Computed values

Q: What does rev-vdW-DF2 give for interstitial C at the coincidence interface of Al3Sc(111) with two sheets of graphene (one solute atom per 0.87 nm², matched at 3:16 surface cells, rotated by 30°, graphene strained by 1.8% and 1.8%) (remark: the same calculation in r2SCAN missed its lab check; an idealized interface, with no sites tried inside the graphene)?
A: The Rice-Wang change in the work of separation per solute atom (negative if embrittling) (solute on the graphene fracture surface) is 5.87 eV.

Q: What does r²SCAN+rVV10 on rev-vdW-DF2 geometries give for an ordered monolayer of the alkyne C10H18 (Si-H* + R-C≡CH → Si-CH=CHR*, R = octyl) on Si(111) with a full monolayer of atomic H in atop positions (packing density 3.91 molecules/nm², 2 per supercell) (remark: this kind of calculation missed its lab check; such changes were mostly too negative)?
A: The change in work function on coating (the step in the vacuum level, with no band bending) is -0.99 eV.

Task: estimate the r²SCAN + T-matrix and Boltzmann transport result for Be_Si in beta-N4Si3 [P63/m, no. 176] (defects of charge -2 at 1×10²⁰ cm⁻³, no scattering by free electrons or holes, mean over crystal directions) (remark: this method missed its lab check on dopants that give free carriers; the defect's scattering is probably a little low; the change in the bonds probably reaches beyond the atoms calculated; this method makes the pure crystal's conductivity far too high).
Answer: lattice thermal conductivity at 300 K (free paths limited by boundaries to 20 nm) 21.8 W/(m K), lattice thermal conductivity at 300 K (free paths limited by boundaries to 100 nm) 51.9 W/(m K) and lattice thermal conductivity at 300 K (free paths limited by boundaries to 1000 nm) 108 W/(m K)

Q: What does r²SCAN with semicore states give for an O atom (bonded to 3 In and 1 Zn at 1.97 to 2.30 Å) in amorphous 3:1:1 indium-gallium-zinc oxide (pristine, quenched model 3) (remark: such values missed their lab check; a learned potential made the glass)?
A: The quadrupole coupling C_Q of ¹⁷O is 2.46 MHz.

Q: What does HSE06 on r²SCAN geometries give for an In atom (neighbours O at 2.08, 2.12, 2.17, 2.21 and 2.42 Å; nearest metal In at 3.18 Å; 2.01 Å from the defect) at an O vacancy (charge +1; the missing O was bonded to 2 In and 1 Ga; nearest metals Ga at 1.9 Å, In at 2.0 Å, In at 2.7 Å, In at 3.3 Å and In at 3.5 Å) in amorphous oxide of In and Ga in the atomic ratio 2:1 (remark: a learned potential made the glass; it may ionize in a larger cell; this form is never the stable one in HSE06)?
A: The net s spin on the atom (in its PAW sphere) is 0.039 electrons, the net p spin on the atom (in its PAW sphere) is 0.034 electrons and the net d spin on the atom (in its PAW sphere) is 0.010 electrons.

Task: estimate the HSE06-D3(BJ)//r²SCAN+rVV10 result for the etch step (*O)3Si(OH) + HBr(g) → (*O)3SiBr + H2O(g) (HBr replacing OH) on amorphous SiO2 surface bearing 4.1 OH per square nanometre (initial d(Si–O) = 1.59, 1.61, 1.64, 1.65 Å at one Si site, 1.45 nm² supercell) (remark: r2SCAN+rVV10 missed its lab check on barriers; a lower path may exist; one patch of a glass that a learned potential made; one site of one small amorphous model; the surface is metastable, as it has a lower form).
Answer: activation barrier (from the adsorbed state) 1.40 eV, transition-state energy (relative to the separated reactants) 0.92 eV, reverse barrier (from the adsorbed products) 0.61 eV and overall barrier (largest rise from any state to a later one, desorption included) 1.40 eV

Task: estimate the RPBE ΔSCF on r²SCAN+rVV10 geometries result for an O atom (bonded to C, and to 2 Mo of the surface; one of 2 alike) of intact adsorbed tricarbonyl(1,3-cyclohexadiene)ruthenium on bare Mo(110) (coverage 0.89 per nm²) (remark: not checked against measurements).
Answer: core-level O 1s binding-energy shift (relative to O bonded to C in gaseous Ru(chd)(CO)3, after adding the adsorbate-free surface's work function) -3.19 eV

Task: estimate the LAK + Boltzmann transport with a constant mean free path result for Ir5Sn7 [I4mm] (r2SCAN structure) (remark: the same calculation in r2SCAN missed its lab check).
Answer: apparent carrier density from the size of the mean Hall coefficient at 295 K 0.442 ×10²² cm⁻³ and Hall mobility at 295 K per nm of mean free path 4.22 cm²/(V s)

Q: What does DFT-HSE06 give for C_N-H_i in sinoite (N2OSi2) (charge -1, spin 1/2, about C1 symmetry, nucleus: Si with 1 O at 1.64 Å, 3 N at 1.74 to 1.84 Å and 1 H at 1.80 Å, 1.8 Å from the atom with the most spin) (remark: this charge is never the stable one; the isotropic part lacks core polarization)?
A: The principal ²⁹Si hyperfine value (smallest in size) is -53.2 MHz, the principal ²⁹Si hyperfine value (middle in size) is -53.7 MHz and the principal ²⁹Si hyperfine value (largest in size) is -93.1 MHz.

Q: What does scalar-relativistic Hartree-Fock give for a pair of neutral As and Sb atoms in vacuum (state: lowest found, energy reference: free atoms) (remark: not checked against measurements)?
A: The interaction energy (0.7 Å apart) is 828.7 eV, the interaction energy (0.8 Å apart) is 508.4 eV, the interaction energy (0.9 Å apart) is 311.4 eV, the interaction energy (1 Å apart) is 193.9 eV, the interaction energy (1.1 Å apart) is 124.1 eV and the interaction energy (1.2 Å apart) is 81.31 eV.

Q: What does DFT-r2SCAN give for an O vacancy holding two H (charge +1; as two H on metals; the missing O was bonded to 1 In, 1 Ga and 1 Zn; nearest metals Zn at 1.7 Å, Ga at 2.0 Å, In at 2.3 Å, Ga at 2.8 Å and Zn at 3.6 Å) in amorphous 2:1:1 indium-gallium-zinc oxide (remark: not checked against measurements; a learned potential made the glass; the structure isn't a minimum in HSE06; this form is never the stable one in HSE06)?
A: The standard deviation of the whole ESR pattern from In, Ga and H hyperfine splittings is 17.3 mT, the standard deviation of the whole ESR pattern from In, Ga and H hyperfine splittings (without the nucleus that adds most) is 12.9 mT and the participation ratio of the spin (as a share of a cell of about 170 atoms) is 0.056.

Task: estimate the r²SCAN + Boltzmann transport with electron-phonon scattering result for Li2RhAl [F-43m] (remark: this method missed its lab check).
Answer: phonon-limited resistivity at 295 K 7.36 μΩ cm and electron mean free path at 295 K, as ρλ over the phonon-limited resistivity 13.0 nm